Simulation summary

[r2SCAN+rVV10] CsLiSO3·2H2O [Cm]: formation energy from the elements = -1.51 eV per atom
[r2SCAN] CaBeAsF [P4/nmm]: mean atomic volume = 15.5 Å^3/atom
[r2SCAN] Na5SiP3 [P21/c]: density ρ = 2.09 g cm⁻³, formation energy with respect to competing phases = -48 meV atom⁻¹, E_coh = 2.79 eV per atom
[r2SCAN] Ti2Ni2Be15 [R-3m]: bulk modulus B = 141 GPa
[r2SCAN+DMFT at 600 K with a fixed double counting, paramagnetic] BaCrS2 [P4/nmm]: Eg (DMFT, paramagnetic) = 0.0 eV, largest equal-time local moment along one axis in DMFT = 3.88 μ_B, DMFT long-time local moment along one axis in the paramagnetic state, maximum over sites = 3.70 μ_B
[r2SCAN] (01-1)-oriented Ba4Bi2O9 surface [P-1]: surface energy σ = 0.67 J/m^2
[r2SCAN] (20-3)-oriented Ho3Fe2Ge4 surface [C2/m]: surface energy σ = 1.10 J/m^2
[r2SCAN+U] Sr2La2CoW2O12 [R-3m]: formation energy from the elements = -2.90 eV per atom
[r2SCAN] TiV5 [P-1], (-111) surface: electron work function = 4.81 eV
[r2SCAN+rVV10] LiTlCl2 [Cmcm]: density ρ = 4.69 g cm⁻³, formation energy with respect to competing phases = 25 meV atom⁻¹, E_coh = 3.29 eV per atom
[r2SCAN] (012)-oriented La2Ir5B4 surface [Fmmm]: surface energy σ = 1.85 J/m^2
[r2SCAN+rVV10] thortveitite-type In2Si2O7: formation energy from the elements = -2.56 eV per atom